DFT results

intermetallic TiRu4Al3 in P4/mmm, tetragonal; GGA-PBEsol; electronic density of states near the Fermi level (within about 0.2 eV) 0.697 states/eV per atom; Voigt–Reuss–Hill shear modulus 109.5 GPa; Young's modulus (Voigt–Reuss–Hill average) 282.4 GPa; elastic stiffness constant C11 381.7 GPa; elastic stiffness constant C12 131.4 GPa; elastic stiffness constant C13 160.0 GPa
PtTe2 in P-3m1, +1.5% shear strain between [1-100] and [11-20]; HSE; electronic density of states near the Fermi level (within about 0.2 eV) 0.311 states/eV per atom; mean carrier speed at the Fermi energy 5.395 10⁵ m/s; energy difference ΔE with respect to the unstrained lattice 1.000 meV per atom; shear stress τ 0.849 GPa
intermetallic FePtCoNi5 in P4/mmm, tetragonal; r²SCAN; electronic density of states near the Fermi level (within about 0.2 eV) 0.887 states/eV per atom; DOS spin polarization near EF -67.39 %; maximum site-projected spin moment 3.159 Bohr magnetons
Ca3ZnAl3Ge2 (calcium zinc aluminum germanide) in P-62m, hexagonal; HISS+SOC; electronic density of states near the Fermi level (within about 0.2 eV) 0.247 states/eV per atom
ScZnGaSi (scandium zinc gallium silicide) in Pmmm, orthorhombic, in the ScZnGaAl lattice; mBEEF; electronic density of states near the Fermi level (within about 0.2 eV) 0.434 states/eV per atom
A15 V3Au, (001) plane strained biaxially by +2.4%; OFR2 (remark: doubtful: the average over energy may be far from the value at the Fermi level itself, and can even change the other way); electronic density of states near the Fermi level (within about 0.2 eV) 1.740 states/eV per atom
intermetallic Ti5WAu2 in P-4m2, tetragonal; mBEEF; electronic density of states near the Fermi level (within about 0.2 eV) 0.721 states/eV per atom
TiIr2Ga in P4/mmm; BEEF-vdW; electronic density of states near the Fermi level (within about 0.2 eV) 0.540 states/eV per atom; mean carrier speed at the Fermi energy 5.163 10⁵ m/s